First-principles data

AlTaN2 (space group P3m1) by DFT-PBEsol → density of states within about 0.2 eV of the Fermi level 0.501 states/eV per atom, mean Fermi velocity 3.161 10⁵ m/s, shear modulus (Hill average) 73.44 GPa, Young's modulus (Hill average) 197.7 GPa, elastic constant C11 322.5 GPa, elastic constant C12 121.0 GPa